r2SCAN+rVV10 with HSE06 band edges gives a cubic NaBr(110)/orthorhombic Ca2SnO4(010) stack a band offset VBM(NaBr) − VBM(Ca2SnO4) of -0.337 eV and a band offset CBM(NaBr) − CBM(Ca2SnO4) of 0.526 eV.
r2SCAN+rVV10 gives Fm-3m TiN(100) on Im-3m Cr(100) a work of separation W_sep of 3.91 J/m², a shortest film–substrate distance of 1.98 Å and a V_CPD of -1.03 eV.
r2SCAN+rVV10 with HSE06 band edges gives a hexagonal InN(11-20)/cubic BaSnO3(110) stack, lattice match 2 a band offset VBM(InN) − VBM(BaSnO3) of 1.70 eV and a band offset CBM(InN) − CBM(BaSnO3) of -0.198 eV.
r2SCAN+rVV10 gives TiO2(112) (I4_1/amd) covered by orthorhombic perovskite NaMgF3(010) a work of separation W_sep of 1.09 J/m², a shortest film–substrate distance of 1.96 Å and an interface dipole (ID) of -0.975 eV.
r2SCAN+rVV10 gives Fm-3m Ca(110) on P-4m2 InGaSb2(100) [zincblende (110)] a shortest film–substrate distance of 2.94 Å and an interface dipole (ID) of -1.38 eV.
r2SCAN+rVV10 gives rhombohedral InGaZnO4(11-20) covered by orthorhombic SiSe2(110) a work of separation W_sep of 0.328 J/m², a shortest film–substrate distance of 2.83 Å and an interface dipole (ID) of -0.500 eV.
r2SCAN+rVV10 predicts that Fm-3m Pt(110) on Ia-3 AgSbF6(110) (remark: this method failed a lab check: work of separation) has a work of separation W_sep of 0.818 J/m².
r2SCAN+rVV10 predicts that tetragonal NbP(101) covered by face-centered cubic Au(111) has a work of separation W_sep of 2.47 J/m², a shortest film–substrate distance of 2.35 Å and a V_CPD of 0.784 eV.
r2SCAN+rVV10 with HSE06 band edges predicts that bcc Cs(110) deposited on hexagonal AlN(11-20) (remark: this method failed a lab check: a barrier's change between two metals on one substrate) has an electron barrier height of 1.60 eV and a hole barrier height of 4.05 eV.
r²SCAN predicts that the (11-20) surface of Hf6PtAlSb [P-6] has a γ_surf of 2.0 J/m².
r²SCAN gives Ta3C2 [P-3m1] a shear modulus G of 165 GPa and an elastic modulus of 417 GPa.
r2SCAN+rVV10 predicts that Co(0001) in contact with WO3(−101) has an equilibrium interface separation d_eq of 1.37 Å.
r2SCAN+rVV10 predicts that Cu(111) in contact with LiTaO3(10−10) has an equilibrium interface separation d_eq of 1.93 Å.
r2SCAN+rVV10 with HSE06 band edges gives a cubic SrF2(110)/antifluorite Na2Te(110) stack a band offset VBM(SrF2) − VBM(Na2Te) of -4.99 eV and a band offset CBM(SrF2) − CBM(Na2Te) of 1.36 eV.
r2SCAN+rVV10 with HSE06 band edges gives a cubic NaF(100)/monoclinic MgV2O6(001) stack a band offset VBM(NaF) − VBM(MgV2O6) of -2.00 eV and a band offset CBM(NaF) − CBM(MgV2O6) of 2.85 eV.
HSE06 + SOC gives InGaAs (In content 56.25%)/InAlP (In content 56.25%), (001) orientation, at the in-plane lattice constant of InP a band offset CBM(In0.5625Al0.4375P) − CBM(In0.5625Ga0.4375As) of 0.707 eV, a band offset VBM(In0.5625Ga0.4375As) − VBM(In0.5625Al0.4375P) of 0.531 eV, a theoretical bandgap of In0.5625Ga0.4375As of 0.601 eV and a theoretical bandgap of In0.5625Al0.4375P of 1.84 eV.